crystal	symmetry	case	theory	static dielectric constant	experimental value
Ba3V2O8 (barium orthovanadate)	#166	-1.5% biaxial strain in the (0001) plane	DFT (r2SCAN)	16.8	unstrained Ba3V2O8 (R-3m): static permittivity = 11 (ceramic, microwave frequency, sintered at 1600 C)
CaLuLiS3	C2/m	-	DFT (r2SCAN)	15.8	-
Ga2 S2 Te1	#9	-	DFT (PBEsol)	11.6	-
Rb2PdH6	Fm-3m	at 3 GPa	DFT (PBEsol)	5.2	-
Cd1 Li1 Na1 O4 Ti1	#82	-1.5% biaxial strain in the (001) plane	DFT (PBEsol)	7.8	-
Cl4 Li2 Mg1	#65	-	r2SCAN+D3(BJ)	7.9	-
K2AlGaTe4	I-42m	-	DFT (r2SCAN)	9.4	-
Nb2 S6 Sr1	#12	-	DFT (r2SCAN)	22.2	-
Br2 I1 K1	#194	-	DFT (LDA)	5.6	-
Ag1 Cl6 Cs2 Rh1	#164	+2% biaxial strain in the (10-10) plane, other dimensions held	DFT (r2SCAN)	6.3	-
Hf2 La1 Na1 O6	#146	-	DFT (PBEsol)	35.5	-
FrRbK2OI2	I4mm	-	DFT (PBEsol)	7.2	-